Relaxed structures from a DFT study of O on As's site at the Al core of the 30° Shockley partial in AlAs (F-43m)

They can include metastable forms and reference structures, such as a clean host or a free molecule. Learned potentials proposed many of the starting structures, and made any amorphous part.

The defect in the dipole's cell (Al288As287O, charge +1), relaxed in r2SCAN:
576
Lattice="21.4726 -19.6914 0.9582 20.3661 19.6914 -0.876 0 0 16.0645" pbc="T T T"
As 12.511 9.424 -0.376
Al 14.847 10.236 -0.251
Al 28.809 10.153 -0.251
As 17.222 6.143 -0.202
Al 26.599 6.94 -0.159
Al 19.548 6.952 -0.165
As 19.515 9.409 -0.18
As 26.487 9.389 -0.203
Al 21.834 10.224 -0.172
As 14.873 12.701 -0.225
Al 17.208 13.512 -0.15
Al 24.148 13.498 -0.167
As 21.959 2.86 -0.09
Al 17.288 3.688 -0.137
Al 24.271 3.677 -0.115
As 24.262 6.135 -0.135
As 21.836 12.682 -0.139
As 17.275 15.971 -0.063
As 24.173 15.955 -0.094
Al 15.24 0.415 0.038
Al 22.077 0.402 0.03
Al 19.608 16.806 -0.04
As 12.995 -0.466 0.127
Al 26.908 -2.86 0.219
Al 13.017 -2.93 0.281
As 29.339 -6.945 0.382
As 31.687 -3.584 0.368
Al 10.747 -6.32 0.467
Al 31.667 -6.073 0.473
As 10.781 -3.908 0.473
As 8.423 -7.079 0.628
Al 6.106 -2.907 0.718
Al 34.039 -2.801 0.823
As 6.152 -0.433 0.854
Al 3.913 0.443 0.959
As 41.279 -0.422 1.064
Al 38.978 0.41 1.125
As 34.199 -0.347 1.219
As 4.237 2.887 1.203
Al 6.596 3.689 1.271
Al 34.567 3.741 1.424
As 6.651 6.15 1.371
As 34.56 6.184 1.482
As 32.245 3.067 1.598
Al 8.998 6.94 1.553
Al 11.345 10.274 1.609
As 11.441 2.818 1.664
As 13.707 6.141 1.708
As 9.6 -0.62 1.759
Al 13.764 3.682 1.784
Al 27.735 3.688 1.829
As 20.72 6.133 1.848
Al 23.039 6.945 1.84
Al 16.04 6.958 1.791
As 30.001 9.307 1.755
As 16.021 9.418 1.768
As 22.994 9.402 1.832
Al 18.349 10.23 1.824
Al 25.303 10.22 1.791
As 25.302 12.673 1.824
As 30.085 -0.402 1.911
As 18.462 2.861 1.892
As 25.436 2.864 1.895
Al 20.78 3.676 1.904
As 27.843 6.144 1.862
Al 30.252 6.828 1.85
As 18.365 12.69 1.859
Al 20.686 13.51 1.878
Al 23.06 16.803 1.94
As 23.269 -0.416 2.04
Al 25.578 0.408 2.005
As 20.741 15.97 1.961
As 16.306 -0.419 2.101
Al 11.788 0.403 2.054
Al 18.61 0.407 2.054
As 18.759 -16.817 2.194
Al 21.075 -15.986 2.162
As 21.134 -13.525 2.242
Al 21.138 -6.148 2.249
As 21.083 -3.69 2.18
Al 16.439 -2.877 2.209
Al 23.402 -2.871 2.183
Al 16.509 -12.692 2.302
Al 23.46 -12.706 2.252
As 16.517 -10.243 2.325
As 23.488 -10.244 2.279
Al 18.837 -9.423 2.284
Al 25.817 -9.426 2.324
As 18.818 -6.968 2.266
As 25.812 -6.963 2.295
Al 14.183 -6.176 2.349
As 14.141 -3.717 2.309
As 28.101 -3.674 2.269
Al 30.421 -2.811 2.306
Al 32.202 0.717 2.287
Al 28.14 -6.137 2.365
Al 9.567 -3.022 2.398
As 30.494 -10.271 2.467
Al 11.896 -9.456 2.464
As 11.883 -7.015 2.497
As 32.838 -6.935 2.512
Al 7.246 -6.219 2.619
Al 35.179 -6.142 2.728
As 7.26 -3.768 2.674
Al 7.503 0.414 2.739
As 35.232 -3.675 2.815
Al 37.592 -2.882 2.908
As 2.843 -0.424 2.976
Al 0.551 0.419 3.031
As 37.812 -0.426 3.111
Al 35.514 0.387 3.207
O 31.4 6.074 3.153
As 7.819 2.825 3.264
As 35.658 2.87 3.42
Al 33.137 6.816 3.392
Al 31.222 4.196 3.51
Al 10.189 3.594 3.605
As 10.181 6.078 3.59
As 12.512 9.422 3.64
Al 12.511 6.945 3.694
Al 28.766 10.225 3.682
As 14.945 2.856 3.831
As 29 3.015 3.805
As 17.215 6.134 3.813
As 24.213 6.134 3.843
Al 19.542 6.949 3.847
Al 26.516 6.973 3.77
As 19.516 9.408 3.834
As 26.464 9.418 3.794
Al 14.846 10.241 3.763
Al 21.834 10.228 3.841
As 14.867 12.709 3.788
Al 24.161 13.51 3.845
As 21.953 2.856 3.92
Al 17.278 3.676 3.882
Al 24.26 3.674 3.89
As 21.846 12.688 3.875
Al 17.201 13.514 3.867
As 24.22 15.973 3.918
As 26.746 -0.359 4.045
Al 22.094 0.398 4.033
Al 29.06 0.478 3.957
As 17.259 15.974 3.958
Al 19.589 16.804 3.98
As 19.794 -0.428 4.053
Al 15.085 0.407 4.076
As 22.222 -16.81 4.164
Al 17.598 -15.996 4.214
Al 24.552 -15.982 4.176
As 17.597 -3.72 4.212
As 24.596 -3.671 4.211
Al 19.907 -2.886 4.178
Al 26.922 -2.826 4.244
As 12.747 -0.433 4.19
As 17.649 -13.531 4.287
As 24.622 -13.521 4.262
Al 19.971 -12.704 4.256
Al 26.957 -12.705 4.328
As 19.996 -10.243 4.286
As 26.994 -10.238 4.344
Al 15.315 -9.508 4.342
Al 22.321 -9.42 4.283
As 15.322 -7.036 4.338
As 22.312 -6.958 4.264
Al 17.638 -6.184 4.275
Al 24.639 -6.136 4.288
Al 12.959 -2.888 4.3
As 12.98 -10.4 4.425
As 29.345 -6.938 4.396
As 31.703 -3.572 4.377
Al 29.33 -9.417 4.45
Al 10.693 -6.157 4.486
Al 31.673 -6.067 4.486
As 10.647 -3.668 4.502
As 8.402 -7.015 4.613
Al 6.176 -2.903 4.725
Al 34.07 -2.813 4.823
As 6.439 -0.437 4.818
Al 4.097 0.412 4.944
Al 32.259 0.79 4.861
As 41.213 -0.423 5.092
As 34.376 -0.385 5.247
Al 38.917 0.414 5.158
As 4.267 2.87 5.21
Al 6.615 3.678 5.27
As 6.662 6.143 5.375
As 34.447 6.21 5.416
As 32.225 3.187 5.526
Al 34.568 3.767 5.458
Al 9.004 6.94 5.562
Al 11.346 10.274 5.623
As 11.397 2.789 5.705
As 13.696 6.123 5.728
As 29.933 9.499 5.706
Al 13.741 3.657 5.809
Al 27.732 3.662 5.811
As 27.571 6.128 5.821
Al 16.032 6.948 5.806
Al 23.03 6.948 5.849
As 16.018 9.411 5.78
As 22.989 9.402 5.847
Al 18.347 10.226 5.838
Al 25.295 10.219 5.815
As 25.293 12.669 5.845
As 18.465 2.86 5.905
As 25.422 2.865 5.901
Al 20.782 3.674 5.918
As 20.715 6.131 5.86
As 18.367 12.686 5.87
Al 20.688 13.509 5.89
Al 23.065 16.809 5.94
As 30.304 -0.308 5.964
Al 18.624 0.405 6.035
Al 25.536 0.405 6.029
As 20.747 15.97 5.966
As 16.326 -0.427 6.052
As 23.238 -0.421 6.062
As 18.741 -16.815 6.209
Al 21.061 -15.985 6.178
As 21.077 -3.694 6.2
Al 16.439 -2.884 6.206
Al 23.395 -2.876 6.199
Al 29.667 7.183 6.175
As 21.127 -13.524 6.254
Al 16.44 -12.688 6.263
Al 23.454 -12.697 6.267
As 16.506 -10.241 6.342
As 23.489 -10.236 6.294
Al 18.83 -9.426 6.293
Al 25.82 -9.416 6.34
As 18.812 -6.97 6.285
As 25.824 -6.95 6.309
Al 14.185 -6.184 6.344
Al 21.133 -6.152 6.265
As 14.141 -3.726 6.282
As 28.137 -3.642 6.281
Al 30.465 -2.759 6.313
Al 11.658 0.389 6.271
Al 11.922 -9.477 6.443
As 11.882 -7.032 6.437
Al 28.156 -6.115 6.378
As 30.496 -10.273 6.48
As 32.837 -6.936 6.527
Al 7.233 -6.225 6.642
Al 9.539 -3.016 6.634
Al 35.177 -6.142 6.748
As 7.235 -3.78 6.725
As 35.223 -3.675 6.843
Al 37.579 -2.875 6.934
As 2.872 -0.416 6.92
Al 0.572 0.42 6.999
Al 7.369 0.438 6.961
As 37.763 -0.416 7.164
As 9.542 -0.61 7.256
Al 35.462 0.436 7.287
As 7.781 2.859 7.301
As 35.651 2.895 7.447
Al 33.439 7.022 7.52
Al 10.167 3.612 7.635
Al 31.106 3.738 7.631
As 10.174 6.091 7.608
As 31.131 6.196 7.746
Al 12.509 6.948 7.71
As 12.513 9.424 7.655
As 14.968 2.859 7.843
As 28.844 2.885 7.835
As 17.22 6.143 7.828
As 26.453 9.409 7.82
Al 14.849 10.236 7.778
Al 28.745 10.261 7.771
As 14.875 12.702 7.799
Al 29.023 0.432 7.914
As 21.949 2.854 7.938
Al 17.288 3.687 7.894
Al 24.259 3.668 7.915
As 24.157 6.125 7.877
Al 19.545 6.952 7.864
Al 26.444 6.959 7.874
As 19.514 9.409 7.851
Al 21.831 10.224 7.862
As 21.835 12.682 7.893
Al 17.21 13.511 7.881
Al 24.146 13.5 7.866
As 24.172 15.957 7.937
As 26.724 -0.409 8.03
As 17.276 15.971 7.966
Al 19.609 16.806 7.992
As 19.761 -0.417 8.076
Al 15.24 0.415 8.068
Al 22.071 0.397 8.058
As 22.227 -16.811 8.168
Al 17.596 -15.985 8.231
Al 24.559 -15.985 8.179
As 17.591 -3.691 8.229
As 24.584 -3.69 8.223
Al 19.903 -2.872 8.194
As 12.996 -0.464 8.156
As 17.607 -13.521 8.266
As 24.624 -13.524 8.266
Al 19.944 -12.706 8.254
Al 26.962 -12.716 8.336
As 19.99 -10.246 8.296
Al 22.315 -9.428 8.297
As 22.307 -6.968 8.278
Al 17.652 -6.148 8.293
Al 24.633 -6.149 8.302
Al 13.02 -2.928 8.31
Al 26.909 -2.86 8.253
As 26.994 -10.248 8.356
Al 15.368 -9.42 8.367
As 15.337 -6.966 8.359
As 29.341 -6.945 8.411
As 31.694 -3.588 8.395
As 13.048 -10.226 8.465
Al 29.328 -9.424 8.463
Al 10.753 -6.316 8.496
Al 31.669 -6.075 8.501
As 10.783 -3.905 8.499
As 8.402 -7.002 8.636
Al 6.104 -2.905 8.748
Al 34.05 -2.818 8.853
As 6.152 -0.432 8.885
Al 3.913 0.442 8.991
As 41.278 -0.421 9.094
As 34.218 -0.375 9.247
Al 38.977 0.412 9.151
As 4.236 2.886 9.234
Al 6.596 3.686 9.303
As 6.65 6.148 9.403
Al 34.545 3.745 9.484
As 34.576 6.196 9.51
As 32.237 3.01 9.625
Al 8.997 6.938 9.584
Al 11.344 10.27 9.64
As 11.442 2.819 9.696
As 13.71 6.142 9.742
As 29.938 9.46 9.736
As 9.601 -0.621 9.789
Al 13.766 3.682 9.816
As 27.654 6.142 9.837
Al 16.044 6.958 9.826
Al 29.935 7.02 9.771
As 16.023 9.419 9.8
Al 25.297 10.225 9.844
As 30.078 -0.432 9.945
As 18.46 2.862 9.924
As 25.416 2.856 9.929
Al 20.778 3.674 9.937
Al 27.714 3.677 9.87
As 20.702 6.131 9.886
Al 23.012 6.949 9.893
As 22.989 9.405 9.869
Al 18.352 10.229 9.86
As 18.366 12.689 9.892
As 25.298 12.677 9.86
Al 20.689 13.508 9.913
Al 25.559 0.397 10.036
As 20.742 15.969 9.994
Al 23.062 16.802 9.975
As 16.307 -0.414 10.132
As 23.254 -0.423 10.069
Al 11.79 0.403 10.085
Al 18.611 0.409 10.085
As 18.752 -16.813 10.217
Al 21.069 -15.986 10.188
As 21.08 -3.692 10.21
Al 16.441 -2.871 10.241
Al 23.398 -2.878 10.213
As 21.119 -13.525 10.253
Al 16.521 -12.691 10.318
Al 23.45 -12.708 10.275
As 23.483 -10.248 10.307
Al 18.844 -9.421 10.312
As 18.821 -6.964 10.297
As 25.808 -6.971 10.325
Al 21.139 -6.149 10.279
As 14.142 -3.706 10.339
As 28.097 -3.689 10.3
Al 30.421 -2.835 10.334
Al 32.216 0.657 10.315
As 16.529 -10.237 10.358
Al 25.813 -9.432 10.353
Al 14.185 -6.163 10.383
Al 28.137 -6.148 10.396
Al 9.57 -3.021 10.429
As 30.493 -10.274 10.498
Al 11.896 -9.443 10.507
As 11.882 -7.001 10.532
As 32.838 -6.941 10.542
Al 7.237 -6.204 10.666
As 7.258 -3.757 10.708
Al 35.183 -6.157 10.758
As 35.242 -3.697 10.842
Al 7.503 0.409 10.773
Al 37.596 -2.886 10.94
As 2.843 -0.425 11.009
As 37.823 -0.431 11.14
Al 0.55 0.42 11.062
Al 35.522 0.369 11.235
As 7.818 2.821 11.297
As 35.667 2.853 11.448
Al 33.438 6.998 11.547
Al 10.188 3.592 11.637
As 10.18 6.077 11.622
Al 31.142 3.805 11.677
As 31.116 6.242 11.733
Al 12.511 6.944 11.726
As 12.511 9.421 11.673
As 26.473 9.414 11.834
Al 14.846 10.238 11.798
Al 28.775 10.25 11.766
As 14.866 12.704 11.824
As 14.947 2.859 11.865
As 28.888 2.853 11.853
Al 17.28 3.678 11.916
Al 24.254 3.674 11.933
As 17.22 6.136 11.852
As 24.194 6.133 11.891
Al 19.548 6.949 11.896
Al 26.498 6.96 11.855
As 19.519 9.408 11.872
Al 21.84 10.225 11.886
As 21.85 12.686 11.912
Al 17.201 13.511 11.901
Al 24.167 13.506 11.889
Al 28.99 0.373 11.99
As 21.949 2.856 11.955
As 17.259 15.971 11.992
As 24.222 15.97 11.955
Al 19.59 16.803 12.013
As 19.796 -0.419 12.086
As 26.687 -0.425 12.076
Al 15.087 0.411 12.109
Al 22.094 0.401 12.067
As 22.219 -16.809 12.191
Al 17.603 -15.996 12.244
Al 24.55 -15.983 12.206
As 17.609 -3.695 12.244
As 24.574 -3.698 12.243
Al 19.916 -2.874 12.21
As 12.75 -0.428 12.223
As 17.666 -13.53 12.309
As 24.614 -13.522 12.289
Al 19.981 -12.706 12.281
As 19.998 -10.245 12.317
Al 22.319 -9.427 12.315
As 22.304 -6.968 12.296
Al 17.666 -6.151 12.308
Al 24.63 -6.156 12.32
Al 12.961 -2.881 12.334
Al 26.896 -2.873 12.276
Al 26.951 -12.708 12.357
As 26.99 -10.243 12.375
Al 15.38 -9.426 12.379
As 15.356 -6.974 12.372
As 29.342 -6.946 12.428
As 31.706 -3.588 12.41
As 13.073 -10.254 12.472
Al 29.327 -9.423 12.482
Al 10.693 -6.147 12.527
Al 31.673 -6.078 12.517
As 10.649 -3.659 12.536
As 8.399 -6.994 12.657
Al 6.181 -2.912 12.77
Al 34.085 -2.854 12.855
As 6.44 -0.443 12.855
Al 32.286 0.654 12.904
Al 4.097 0.41 12.978
As 41.215 -0.424 13.125
Al 38.919 0.411 13.192
As 4.265 2.869 13.241
As 34.426 -0.445 13.279
Al 6.613 3.677 13.302
As 6.658 6.142 13.406
Al 34.579 3.749 13.478
As 34.61 6.196 13.521
As 32.292 2.989 13.647
Al 9 6.938 13.593
As 11.397 2.789 13.738
Al 11.343 10.273 13.656
Al 13.741 3.657 13.843
Al 27.718 3.677 13.85
As 13.695 6.123 13.762
As 27.673 6.139 13.844
Al 16.031 6.948 13.842
Al 29.953 7.015 13.756
As 16.017 9.411 13.816
As 29.948 9.451 13.751
As 18.469 2.864 13.94
As 25.416 2.857 13.939
As 20.737 6.135 13.909
Al 23.063 6.944 13.918
As 23.004 9.399 13.89
Al 18.347 10.226 13.873
Al 25.318 10.206 13.86
As 18.366 12.686 13.904
As 25.302 12.659 13.886
Al 20.688 13.509 13.924
As 30.279 -0.362 13.984
Al 20.787 3.677 13.956
As 20.747 15.969 14
Al 23.065 16.808 13.975
As 16.33 -0.42 14.086
As 23.232 -0.425 14.098
Al 18.628 0.41 14.071
Al 25.528 0.398 14.065
As 18.747 -16.816 14.239
Al 21.065 -15.985 14.209
As 21.077 -3.693 14.234
Al 16.443 -2.875 14.241
Al 23.393 -2.879 14.233
As 21.129 -13.524 14.288
Al 16.544 -12.686 14.335
Al 23.454 -12.7 14.3
As 23.486 -10.239 14.328
Al 18.848 -9.419 14.331
As 18.822 -6.963 14.319
As 25.817 -6.96 14.343
Al 21.139 -6.149 14.3
As 14.144 -3.714 14.317
As 28.122 -3.667 14.312
Al 30.45 -2.794 14.345
Al 11.658 0.389 14.306
As 16.535 -10.232 14.378
Al 25.817 -9.424 14.374
Al 14.19 -6.17 14.381
Al 28.149 -6.132 14.412
As 30.494 -10.275 14.513
Al 11.904 -9.457 14.483
As 11.888 -7.013 14.476
As 32.834 -6.938 14.562
Al 7.249 -6.249 14.708
Al 9.539 -3.018 14.671
Al 35.176 -6.151 14.788
As 7.24 -3.796 14.771
As 35.223 -3.688 14.89
Al 37.579 -2.88 14.968
As 2.872 -0.416 14.954
Al 0.572 0.42 15.033
Al 7.369 0.438 14.996
As 37.77 -0.422 15.201
As 9.541 -0.611 15.291
Al 35.469 0.428 15.323
As 7.78 2.859 15.334
As 35.679 2.884 15.467
Al 33.452 6.993 15.539
Al 31.135 3.751 15.647
As 10.171 6.091 15.64
Al 10.165 3.612 15.668
As 31.148 6.196 15.717
Al 12.506 6.948 15.743
Al 29.029 0.438 15.934
As 14.968 2.859 15.877
As 28.864 2.889 15.859
As 19.766 -0.413 16.112
As 26.73 -0.409 16.061
As 22.228 -16.811 16.202
Al 24.56 -15.985 16.212
Al 19.905 -2.87 16.229
Al 17.617 -15.989 16.268
As 17.656 -13.526 16.344
As 24.624 -13.524 16.301
Al 19.975 -12.704 16.308
As 19.998 -10.244 16.338
Al 22.32 -9.425 16.335
As 22.309 -6.966 16.314
Al 17.654 -6.148 16.325
Al 24.634 -6.148 16.336
As 17.593 -3.69 16.263
As 24.584 -3.689 16.257
Al 26.961 -12.716 16.369
As 26.993 -10.247 16.391
Al 15.365 -9.425 16.391
As 15.341 -6.969 16.39
As 13.053 -10.241 16.488
Al 29.327 -9.424 16.498
